Simulation summary

- Bi2MnFeO6 (P4/mmm), at 16 GPa: PBE density of states within about 0.2 eV of the Fermi level 0.353 states/eV per atom, spin polarisation near the Fermi level -42.51 %, largest spin moment on one atom 2.935 μB
- Fe$_4$GaAlB$_4$ (Cmmm), ferromagnetically ordered: PBE volume 9.2 Å³ per atom